Calculated properties

formula & symmetry & theory & electronic density of states near the Fermi level (within about 0.4 eV) [states/eV per atom] & spin polarisation near the Fermi level [%] & maximum spin magnetic moment on a single atom [μB] \\
\hline
ScMnFeCoC & Pmmm & vdW-DF & 0.881 & -35.50 & 1.595 \\